TiNb$_{3}$S$_{8}$ (C2/m) / PBE / mean distance from the S site to its 3 nearest neighbours: 2.452 Å